DFT results

1. ordered AlSe0.5S0.5 in R3m, no. 160: r2SCAN+rVV10 mean electron mass 0.51 electron masses
2. SrGeO3 in R32, no. 155, at 20 GPa: GLLB-SC mean electron mass 0.45 electron masses
3. Ti2HfBa3O9 in P4/mmm, no. 123: SCAN mean electron mass 0.69 electron masses
4. TlCsBr2 in P-3m1, no. 164: GGA-PBE mean electron mass 0.42 electron masses
5. NbLi7O6 in R3, no. 146: vdW-DF-cx mean electron mass 2.60 electron masses
6. Ga2B3N3P2 in Cm, at 5 GPa: rVV10 mean electron mass 0.42 electron masses
7. Pb6SeS5 in C2/m, no. 12: GGA-PBEsol (remark: doubtful) mean electron mass 0.13 electron masses
8. KCdF3 in Pm-3m, on the lattice of KZnF3: WC mean electron mass 0.45 electron masses
9. NbTaO5 in Pm, no. 6: vdW-DF-cx (remark: doubtful) mean electron mass 0.51 electron masses
10. AgNaK4Cl6 in Cmmm, no. 65, +3.38% shear strain between [010] and [001]: GGA-PBE mean electron mass 0.52 electron masses
11. Sn2PbBaO6 in P4/mmm, no. 123: LDA+U mean electron mass 0.24 electron masses
12. ZrNBr in Pmmn, no. 59, +1.6% biaxial strain in the (001) plane, other dimensions held: r2SCAN+D3(BJ) (remark: doubtful) mean electron mass 0.47 electron masses